Computed values

At the r²SCAN+rVV10 level, a neutral helium interstitial (He_{i}) in monoclinic Rh7Ru5 in No. 10 (24-atom cell, Ru-rich) shows an E_form of 5.30 eV.

According to DFT (r2SCAN), the (110) surface of Ta5Cu in C2/m (6.4 Å film) has a workfunction of 4.06 eV.

At the hybrid DFT (HSE06) level, a neutral oxygen vacancy (V_{O}) (site 2 of 6) in orthorhombic ZnMgO2 in No. 25 (32-atom cell, from the pure elements) (remark: doubtful: it includes the strain energy of another functional's geometry) shows an E_form of 4.50 eV.

At the hybrid DFT (HSE06) level, the (001) tetragonal Ru2W surface in No. 141 (17.6 Å film) shows a calculated energy band gap of 0.00 eV.